Simulation summary

r2SCAN gives CaCoRuP2 [I-4m2, #119] an average imaginary part of the interband relative permittivity (800–2500 nm) of 20.
r2SCAN gives Ca2CoAl4Ge2 [I4/mmm, #139] a density of states at the Fermi level of 0.23 per eV per atom.
r2SCAN gives CsRuInH6 [P312, #149] a pressure derivative of the band gap of 24.8 meV/GPa, a computed ∂Eg/∂(ln V) of -0.93 eV, a computed aV (lowest direct gap) of -0.96 eV and a hydrostatic bulk modulus of 37.3 GPa.
HSE06 predicts that SrCd2Br6 [C2/m] has a computed bandgap energy of 3.9 eV.